DFT results

We ran r2SCAN+U on TlCu(SeO4)(OH) [P21/m, #11] and found that its Weiss temperature θW is -26 K.
We ran DFT (r2SCAN) on SnSbF6 [Fm-3m, #225] and found that its imaginary part of the interband dielectric function at 3 eV is 0.57 and its imaginary part of the interband dielectric function at 5 eV is 0.10.
We ran DFT (r2SCAN) on TiRu3Al2 [P4/mmm, #123] and found that its average QTAIM atomic volume of Ti is 8.8 Å^3, its average QTAIM atomic volume of Ru is 20.8 Å^3 and its average QTAIM atomic volume of Al is 5.3 Å^3.
When K3H2At3 [P-1] is calculated with r2SCAN+rVV10, the per-atom electron population of the occupied K(3p) states is 6.0, the occupied K 3p band center relative to the valence band maximum is -12.75 eV, the per-atom electron population of the occupied H(1s) states is 1.0, the occupied H 1s band center relative to the valence band maximum is -5.89 eV, the per-atom electron population of the occupied At(6p) states is 5.7 and the occupied At 6p band center relative to the valence band maximum is -0.58 eV.
When Zn3GaAl [P63mc, #186] is calculated with DFT (r2SCAN), the average QTAIM atomic volume of Zn is 15.4 Å^3, the average QTAIM atomic volume of Ga is 16.5 Å^3 and the average QTAIM atomic volume of Al is 13.9 Å^3.
When NaScF4 (sodium tetrafluoroscandate) [P31, #144] is calculated with hybrid DFT (HSE06), the calculated minimum direct band gap is 8.85 eV and the calculated band gap including spin-orbit coupling is 8.82 eV.
We ran DFT (r2SCAN) on KAgB2Cl8 [R-3, #148] and found that its heat of formation is -1.23 eV/atom.
We ran DFT (r2SCAN) on W4Al11 [P-1, #2] and found that its average interband ε₂ between 800 and 2500 nm is 18.
When Ca2CoIr3 [R-3m, #166] is calculated with DFT (r2SCAN), the 450 nm reflectance is 64 %, the 550 nm reflectance is 66 %, the 633 nm reflectance is 65 % and the 650 nm reflectance is 66 %.
We ran DFT (r2SCAN) on TlPuO3 [Fd-3m, #227] and found that its formation energy relative to the convex hull is 115 meV atom⁻¹, its cohesive energy is 5.10 eV/atom, its volumetric mass density is 9.24 g cm⁻³ and its formation enthalpy with spin-orbit coupling is -2.365 eV/atom.
When LiMoP2O7 [P21] is calculated with r2SCAN+U, the Vzz at the Li nucleus is 0.142 ×10²¹ V/m², the lithium electric field gradient (EFG) asymmetry parameter is 0.88, the modulus of the lithium nuclear quadrupole coupling e²Qq/h is 0.137 MHz, the highest zero-field quadrupole resonance frequency of the Li nuclei is 0.077 MHz, the Vzz at the Mo nucleus is 1.82 ×10²¹ V/m² and the molybdenum electric field gradient (EFG) asymmetry parameter is 0.79.
We ran r2SCAN + SOC on C9H8O2S [P21, #4] and found that its spin splitting of the valence band is 0.00 meV and its conduction-band spin splitting is 0.00 meV.
When Sr2FeTiO6 [Fm-3m] is calculated with hybrid DFT (HSE06), the largest absolute integrated magnetization in any Fe atomic sphere is 3.56 μ_B.
We ran DFT (r2SCAN) on Ta2NbRh3 [Pmma, #51] and found that its imaginary part of the interband dielectric function at 0.5 eV is 118, its imaginary part of the interband dielectric function at 0.75 eV is 88, its imaginary part of the interband dielectric function at 1 eV is 50, its imaginary part of the interband dielectric function at 1.25 eV is 30, its imaginary part of the interband dielectric function at 1.5 eV is 29 and its imaginary part of the interband dielectric function at 2 eV is 25.
When Ba5Ag2In [I4/mcm] is calculated with DFT (r2SCAN), the average partial charge on barium by Bader partitioning is 0.96 e, the average partial charge on silver by Bader partitioning is -1.29 e and the average partial charge on indium by Bader partitioning is -2.14 e.
When ScVO4 [Cmcm] is calculated with r2SCAN shifted to the HSE06 gap, the energy at which direct absorption first reaches 1 per micrometre is 4.67 eV, the calculated onset energy in excess of the band gap Eg is 0.04 eV, the energy at which direct absorption first reaches 10 per micrometre is 5.24 eV, the 589 nm absorption coefficient due to k-conserving transitions is 0.00 per μm and the ideal solar cell efficiency for a 0.5 μm thick absorber with direct absorption only is 0.0 %.
We ran r2SCAN+rVV10 on Ba3Zn2Sb2As2 [C2/m] and found that its single-crystal elastic constant C46 is 4.4 GPa.
We ran DFT (r2SCAN) on NiZnGa2 [Cmcm, #63] and found that its optical absorption per unit volume of a small spherical particle in water between 400 and 700 nm is 8.2 μm²/μm³ and its optical absorption per unit volume of a small spherical particle in water between 700 and 1350 nm is 4.5 μm²/μm³.
We ran r2SCAN+rVV10 on NpSe2I2 [C2/m] and found that its abs(m_spin) on Np (SOC) is 3.00 μ_B.
We ran DFT (r2SCAN) on Pd3AuZn8 [C2/m, #12] and found that its calculated band gap including spin-orbit coupling is 0.00 eV.
When Sr3Ir2Ga3 [Cmcm, #63] is calculated with DFT (r2SCAN), the color coordinate L* is 76, the a* (CIELAB colour) is -4, the CIELAB b* is 0.00 and the chroma C* is 4.
We ran DFT (r2SCAN) on Sr3Ni4Ga4 [I-43m, #217] and found that its minimum Ni–Ga interatomic distance is 2.41 Å and its minimum Sr–Ga interatomic distance is 3.09 Å.
When CsYCrCl6 [C2, #5] is calculated with r2SCAN+U+rVV10 shifted to the HSE06 gap, the long-wavelength index of refraction is 1.62, the ion-clamped dielectric constant is 2.63, the index of refraction n for 589 nm light is 1.64, the optical birefringence (λ → ∞) is 0.034, the optical anisotropy Δn (589 nm) is 0.036 and the Abbe no. is 45.
We ran DFT (r2SCAN) on La6Mg23Ge [Fm-3m, #225] and found that its imaginary part of the interband dielectric function at 0.5 eV is 79, its imaginary part of the interband dielectric function at 0.75 eV is 78, its imaginary part of the interband dielectric function at 1 eV is 47, its imaginary part of the interband dielectric function at 1.25 eV is 35, its imaginary part of the interband dielectric function at 1.5 eV is 31 and its imaginary part of the interband dielectric function at 2 eV is 20.